Formula & Symmetry & Case & Method & Remark & Result \\
\hline
Cu2Mo3Se4 & P-1 & r2SCAN structure, axes a < b < c & DFT (r2SCAN) & - & ρ$_{0λ}$ from the directionally averaged conductivity in the constant-mean-free-path approximation 77.5 ×10⁻¹⁶ Ω m² \\
Ti2PbC & P63/mmc & r2SCAN structure & hybrid DFT (HSE06) & - & a-axis ρ₀λ figure of merit in the constant-mean-free-path approximation 9.52 ×10⁻¹⁶ Ω m²; resistivity–mean free path product for transport along c, constant-λ approximation 36.2 ×10⁻¹⁶ Ω m²; ρ$_{0λ}$ from the directionally averaged conductivity in the constant-mean-free-path approximation 12.6 ×10⁻¹⁶ Ω m² \\
HfCoAs & Pnma & r2SCAN-relaxed structure, b < a < c & DFT (r2SCAN) & its Fermi surface is small, so slight doping could change this greatly & a-axis ρ₀λ figure of merit in the constant-mean-free-path approximation 259 ×10⁻¹⁶ Ω m²; ρ₀λ product along b (constant mean free path approximation) 132 ×10⁻¹⁶ Ω m²; resistivity–mean free path product for transport along c, constant-λ approximation 200 ×10⁻¹⁶ Ω m²; ρ$_{0λ}$ from the directionally averaged conductivity in the constant-mean-free-path approximation 183 ×10⁻¹⁶ Ω m² \\
CaCu5-type SrCu5 & P6/mmm & r2SCAN structure & DFT (r2SCAN) & - & a-axis ρ₀λ figure of merit in the constant-mean-free-path approximation 14.3 ×10⁻¹⁶ Ω m²; resistivity–mean free path product for transport along c, constant-λ approximation 7.18 ×10⁻¹⁶ Ω m²; ρ$_{0λ}$ from the directionally averaged conductivity in the constant-mean-free-path approximation 10.7 ×10⁻¹⁶ Ω m² \\
SrAu$_2$Sn$_2$ & P4/nmm & structure optimized with r2SCAN & DFT (r2SCAN) & - & a-axis ρ₀λ figure of merit in the constant-mean-free-path approximation 13.5 ×10⁻¹⁶ Ω m²; resistivity–mean free path product for transport along c, constant-λ approximation 23.6 ×10⁻¹⁶ Ω m²; ρ$_{0λ}$ from the directionally averaged conductivity in the constant-mean-free-path approximation 15.7 ×10⁻¹⁶ Ω m² \\
AuBe5-type LuCu$_5$ & - & structure optimized with r2SCAN & DFT (PBEsol) & - & resistivity–mean free path product, constant-λ approximation 14.4 ×10⁻¹⁶ Ω m² \\
L12 NbRu$_3$ & - & structure optimized with r2SCAN & hybrid DFT (HSE06) & - & resistivity–mean free path product, constant-λ approximation 4.91 ×10⁻¹⁶ Ω m² \\
SrGaSn & P63/mmc & r2SCAN structure & LAK & - & a-axis ρ₀λ figure of merit in the constant-mean-free-path approximation 105 ×10⁻¹⁶ Ω m²; resistivity–mean free path product for transport along c, constant-λ approximation 49.8 ×10⁻¹⁶ Ω m²; ρ$_{0λ}$ from the directionally averaged conductivity in the constant-mean-free-path approximation 76.8 ×10⁻¹⁶ Ω m² \\
CaAuBi & P6$_3$mc & structure optimized with r2SCAN & hybrid DFT (HSE06) & without dispersion, so weakly bound layers or chains may lie too far apart; its Fermi surface is small, so slight doping could change this greatly & a-axis ρ₀λ figure of merit in the constant-mean-free-path approximation 182 ×10⁻¹⁶ Ω m²; resistivity–mean free path product for transport along c, constant-λ approximation 397 ×10⁻¹⁶ Ω m²; ρ$_{0λ}$ from the directionally averaged conductivity in the constant-mean-free-path approximation 222 ×10⁻¹⁶ Ω m² \\
L12 TaRh$_3$ & Pm$\bar{3}$m & structure optimized with r2SCAN & LAK & - & resistivity–mean free path product, constant-λ approximation 10.2 ×10⁻¹⁶ Ω m² \\
YMgCu4 & F-43m & r2SCAN structure & DFT (r2SCAN) & - & resistivity–mean free path product, constant-λ approximation 13.2 ×10⁻¹⁶ Ω m² \\
Li$_2$Pd$_3$B & P4$_3$32 & structure optimized with r2SCAN & LAK & - & resistivity–mean free path product, constant-λ approximation 23.9 ×10⁻¹⁶ Ω m² \\
Li2In & Cmcm & r2SCAN structure, axes c < a < b & hybrid DFT (HSE06) & - & a-axis ρ₀λ figure of merit in the constant-mean-free-path approximation 16.3 ×10⁻¹⁶ Ω m²; ρ₀λ product along b (constant mean free path approximation) 22.7 ×10⁻¹⁶ Ω m²; resistivity–mean free path product for transport along c, constant-λ approximation 12.3 ×10⁻¹⁶ Ω m²; ρ$_{0λ}$ from the directionally averaged conductivity in the constant-mean-free-path approximation 16.1 ×10⁻¹⁶ Ω m² \\
Pd$_5$Cu$_5$B$_2$ & F$\bar{4}$3m & structure optimized with r2SCAN & hybrid DFT (HSE06) & - & resistivity–mean free path product, constant-λ approximation 24.5 ×10⁻¹⁶ Ω m² \\
LaMg$_2$Pd & Cmcm & r²SCAN geometry, a < c < b setting & r2SCAN + spin-orbit coupling & - & a-axis ρ₀λ figure of merit in the constant-mean-free-path approximation 14.4 ×10⁻¹⁶ Ω m²; ρ₀λ product along b (constant mean free path approximation) 43.5 ×10⁻¹⁶ Ω m²; resistivity–mean free path product for transport along c, constant-λ approximation 24.0 ×10⁻¹⁶ Ω m²; ρ$_{0λ}$ from the directionally averaged conductivity in the constant-mean-free-path approximation 22.4 ×10⁻¹⁶ Ω m² \\
HfCo$_6$Ge$_6$ & P6/mmm & structure optimized with r2SCAN & hybrid DFT (HSE06) & - & a-axis ρ₀λ figure of merit in the constant-mean-free-path approximation 31.7 ×10⁻¹⁶ Ω m²; resistivity–mean free path product for transport along c, constant-λ approximation 8.42 ×10⁻¹⁶ Ω m²; ρ$_{0λ}$ from the directionally averaged conductivity in the constant-mean-free-path approximation 16.5 ×10⁻¹⁶ Ω m² \\